Calculated properties

Q: What does hybrid DFT (HSE06) give for C7H7MnN7O (space group Cc)?
A: The calculated bandgap is 2.44 eV.

Task: estimate the DFT (r2SCAN) result for MgZr2Rh3 (space group P4/mmm).
Answer: calculated bandgap 0.00 eV